volume diffusion of sulfur in copper | r²SCAN+rVV10 (remark: the same calculation in r2SCAN missed its lab check) | relative stability of substitutional S (energy above the lowest-energy S state there): 0.00 eV | energy of the S–vacancy complex on Cu sites above the most stable S configuration there: 0.83 eV
a single Sn adatom at a close-packed step of Nb(110) | DFT (PBEsol) (remark: the same calculation in r2SCAN+rVV10 missed its lab check on metal adatoms) | adsorption energy of the adatom attached to the step from the lower terrace, free-atom reference (negative = bound): -5.322 eV
pristine Ru(0001), band of the rock of CH3 bonded to N (mixed with the antisymmetric N-C stretch of CH3 bonded to N; the 3rd highest in wavenumber of 3 such; 2 modes per cell) at the reacting site after the step SiMe3* → SiMe2* + Me* (earlier: SiMe3(NMe2) dissociates at its bond to NMe2), simulation cell of 1.0 nm² | DFT (PBEsol) (remark: not checked against measurements; the product may have lower forms) | IR intensity per cell with the field normal to the surface: 0.0 km/mol
the reaction SiH2I2* → SiHI2* + H* on Si-terminated C54-TiSi2(111) precovered with 4.4 CH3CH(CH3)O per nm², 1.36 nm² cell | optB88-vdW//rev-vdW-DF2 (remark: the same calculation in rev-vdW-DF2 missed its lab check on clean surfaces' barriers; the surface itself rearranges; the layer rearranges into a higher form than its reference, and a lower one may exist; the layer has a lower arrangement that the search missed; counts from the reactant's rearranged layer; the top may be too high, as its layer is in a higher form than the reactant's; the search may have missed a lower arrangement of the layer) | reverse activation barrier from the separately adsorbed products: 1.43 eV
HfO2/SiO2/Si0.75Ge0.25(001) (channel strained to Si), O atom (bonded to 2 Si at 1.61 to 1.63 Å with an angle of 143°; 4.8 Å from the defect's centre; 1.1 Å into the amorphous SiO2 from the Si0.75Ge0.25/SiO2 interface at the channel's upper face) at a Si vacancy with added 3 H (charge 0; spin moment 1 μB; 2.9 Å into the Si0.75Ge0.25 from the Si0.75Ge0.25/SiO2 interface at the channel's upper face) in a stack | r²SCAN ΔSCF on HSE06 geometries (remark: atoms' shifts narrowly missed their lab check; one small model of the interface; the alloy is an ordered stand-in; the mean of any spin-split line) | ΔEB(O 1s) relative to the same atom in the defect-free system: 0.02 eV
amorphous In-Ga-Zn oxide (In:Ga:Zn = 1:2:1), O atom (bonded to 1 In and 2 Ga; 2.71 Å from the defect) at an O vacancy (charge +2; the missing O was bonded to 2 In, 1 Ga and 1 Zn; nearest metals In at 2.3 Å, In at 2.5 Å, Ga at 2.5 Å, Zn at 2.5 Å and In at 3.3 Å) | r2SCAN meta-GGA (remark: not checked against measurements; a learned potential made the glass; without the cell's charged background, about 0.2 eV higher per unit of positive charge; with the core hole its sign may differ) | initial-state O 1s core-level binding energy shift relative to the O average in the defect-free film: 0.56 eV | defect-induced initial-state shift in the O 1s binding energy of the same atom: 0.48 eV
W(110)/a-SiO2/W(110) (+1.8 O/nm²), O atom (bonded to 1 Si at 1.64 Å and 2 W at 2.07 to 2.20 Å; 2.5 Å from the defect's centre; 1.6 Å into the amorphous SiO2 from the electrode's outer plane) at a W vacancy (in the electrode's outer plane) in a stack | r2SCAN meta-GGA (remark: one small model of the interface; the stack has a lower, rebuilt form) | Bader atomic charge QB(O) in the electronic ground state: -1.49 e | number of electrons gained by the core-ionized atom in bands within ~1 eV of EF: -0.04
ScAl (space group Pm-3m, no. 221), freestanding 1.43-nm-thick (110)-oriented thin film, 6-layer slab | r2SCAN meta-GGA | N(EF): 0.399 states/(eV atom)
phosphorus substituting for silicon with added hydrogen close to the interface between SiO2 and Si(001), at a depth of 7.8 Å in the Si from interface 1 | r2SCAN meta-GGA (remark: one site in one model; the passivant doesn't stay bonded at the defect; not checked against measurements) | hydrogen binding energy at εF = ε_VBM(Si), taking interstitial H at a depth of 7.1 Å in Si as the reference (positive when binding is favourable): -0.37 eV | binding energy Eb vs. H_i located 7.1 Å into the Si (EF at mid-gap of Si, positive = bound): 0.29 eV | binding energy EB in the n-type limit (EF at the Si CBM, reference: H interstitial 7.1 Å into the Si, positive means bound): 0.68 eV
amorphous La2Si2O7 network, reaction Si-O + HF → Si-F + H-O of one molecule with one Si-O bond, one 1.64 Å bond screened for low product energy, nearest neighbours 4 O for the attacked Si and 1 Si plus 2 La for the leaving O, whose remaining bonds lie 96° and 108° from this one | transition-state theory on r²SCAN+rVV10 (remark: not checked against measurements; a learned potential made the glass; other bonds change too; may be several orders of magnitude too high; the search is unsure in glasses with a metal; the highest of 2 saddles; rough, as the saddle's unstable mode wasn't resolved; a higher saddle may lie on the way; no tunnelling or back reaction) | log10 of the rate in s⁻¹, normalized per bond, at the equilibrium gas loading for 1 bar and 25 °C: -7.0
reaction AlH2(EtCp)* → AlH(EtCp)* + H* on Al-terminated Ni2Al3(10-11) | harmonic transition-state theory on optB88-vdW//rev-vdW-DF2 (remark: the same calculation in rev-vdW-DF2 missed its lab check on barriers) | log10 of the reverse rate constant in s⁻¹ at 300 °C, per site at unit coverages: 9.9 | log10 of the reaction probability per incident gas molecule at 300 °C: 0.0
Ir(acac)(CO)2(a) → Ir(CO)2(a) + acac(a) on B-covered Ir(111), 23.0 B per nm², 1.61 nm² cell, acac: acetylacetonate | harmonic transition-state theory on r²SCAN+rVV10//rev-vdW-DF2 (remark: the same calculation in rev-vdW-DF2 missed its lab check on clean surfaces' barriers; the layer has a lower arrangement that the search missed; the search may have missed a lower arrangement of the layer; DFT didn't follow the whole path; may be too fast, as any rise to the separated fragments isn't counted) | lg(k_fwd/s⁻¹) at 200 °C: 5.7 | lg(k_fwd/s⁻¹) at 300 °C: 7.2 | lg(k_fwd/s⁻¹) at 400 °C: 8.2 | log10 of the reaction probability per incident gas molecule at 300 °C: 0.0
the reaction HCl* → Cl* + H* on Si-terminated NiSi2(111) precovered with 5.2 Cl per nm², 1.15 nm² cell | r²SCAN+rVV10//rev-vdW-DF2 (remark: not checked against measurements) | surface reaction energy ΔE, each adsorbate in its own cell: -1.14 eV
amorphous In-Ga-O with In:Ga = 1:1, O atom (bonded to 1 In and 2 Ga at 1.88 to 2.15 Å), pristine, quenched model 6 | r²SCAN with semicore states (remark: such values missed their lab check; a learned potential made the glass) | ¹⁷O quadrupole coupling constant (C_Q): 5.66 MHz
p(2×1)-O/Mo(110) (0.5 ML, threefold hollow), Hf atom (bonded to 10 C and 2 Cl, and to O of the surface) of intact adsorbed HfCp2Cl2, areal coverage of 0.89 per square nanometer | PBEsol ΔSCF on r²SCAN+rVV10 geometries (remark: not checked against measurements; less sure for a transition metal in a compound) | core-level Hf 4f7/2 binding-energy shift (relative to Hf bonded to 2 Cl and 10 C in gaseous HfCp2Cl2, after adding the adsorbate-free surface's work function): -0.27 eV
3C-SiC crystal (F-43m) with 1.5×10²¹ cadmium atoms per cubic centimeter incorporated on 3.12% of its silicon sites, regularly spaced neutral dopants, constrained to the pristine r2SCAN cell, no SO coupling | HSE06 on r²SCAN geometries (remark: not checked against measurements) | change in CBM energy due to doping, with the host atom cores as reference: 0.181 eV | remaining spectral weight at the bottom of the conduction band: 92 % | atom-projected weight of Cd at the conduction band edge EC: 3.6 % | Ec(minority spin) − Ec(majority spin): 0.022 eV